DFT results

At the r2SCAN+rVV10 level, Ho6CoTe2 (P-62m) shows a heat of formation of -0.75 eV atom⁻¹.
At the r2SCAN with HSE06 band edges level, H_i in LiAsF6 (R-3) shows a ZPL position for hole capture by a center of charge 0 of 5.59 eV, a reorganisation energy λ for hole capture by a centre of charge 0 of 2.34 eV, a mean phonon energy ħω for hole capture at q = 0 of 62 meV, a Huang–Rhys factor (lower bound) for hole capture in the 0 charge state of 37.7, a classical barrier for nonradiative hole capture in charge state 0 of 1.12 eV and a free-to-bound emission peak (radiative hole capture, initial q = 0) of 3.25 eV.
At the r2SCAN level, V_Nd (q = 0) in NdNiAl4 (Cmcm) (Nd-rich) shows an E_f (unrelaxed) of 3.93 eV and a change in total magnetization ΔM (4f moments not counted) of 0.0 Bohr magnetons.
According to r2SCAN with HSE06 band edges, Gd_Zn in ZnBe2Se3 (Cc) has an emission FWHM at room temperature for hole capture in charge state 0 of 0.26 eV.
According to HSE06, the (1 1 0) facet of In2Se5 (I4/m) (half a layer of Se termination above Se and In2Se2, from the bulk band edges) has a valence band maximum below the vacuum level of 6.18 eV.
At the r2SCAN level, B_Si–As_Si in alpha-quartz SiO2 (P3_221) shows a metastable E(0/-) - E_VBM of 4.47 eV.
At the r2SCAN level, the (0001) facet of tysonite LaF3 (P-3c1) (3 F termination above F) shows a surface formation energy of 0.57 J m⁻².
According to HSE06, SnS (Pnma) has a calculated single-layer band gap of 2.47 eV.
At the HSE06 level, V vacancy in Ag3VSe3S (R3m) shows an E(+/0) - E_VBM of 0.33 eV, an E_CBM - E(+/0) of 1.22 eV, an E(0/-) - E_VBM of 0.93 eV and an E_CBM - E(0/-) of 0.62 eV.
According to r2SCAN+rVV10, a chemically disordered alloy of (Sb0.75Y0.25)2S3 (Pnma) has a heat of formation of -0.83 eV atom⁻¹.
At the HSE06 level, the (1 1 0) facet of Mg2B24C (P-4n2) (half a layer of B termination above 2 B, from the bulk band edges) shows a valence band maximum below the vacuum level of 7.01 eV.
At the r2SCAN level, the (110) surface of Cu2HgGeSe3S (Cm) (ending in Se over Cu and S) shows a work function of 5.86 eV.
According to r2SCAN, the (0001) facet of Ag6MnF12 (R-3) (3 F termination above 3 F and 3 Ag) has a half the trace of the surface stress tensor (tensile positive) of 1.0 N/m.
At the HSE06 level, In on Hf's site next to Sr on Hf's site in monoclinic HfO2 (P21/c) (remark: the host may rearrange around In_Hf–Sr_Hf(+2)) shows a metastable E(2+/+) - E_VBM of 0.44 eV and a metastable E_CBM - E(2+/+) of 5.25 eV.
At the r2SCAN+U level, a random alloy of LaNi0.75Fe0.25O3 (R-3c) (remark: One of its two starts of the spins gave no result, and may have been far lower, so its energies are only upper limits) shows a mean absolute spin magnetic moment within Ni atomic spheres of 1.30 Bohr magnetons, a mean absolute spin magnetic moment within Fe atomic spheres of 3.68 Bohr magnetons and a mean absolute spin magnetic moment within O atomic spheres of 0.05 Bohr magnetons.
According to DD-RSH-CAM, Li_Mg in MgZn2(AsO4)2 (P2_1/c) (remark: further charges may be stable) has an E(0/-) - E_VBM of 2.38 eV and an E_CBM - E(0/-) of 5.02 eV.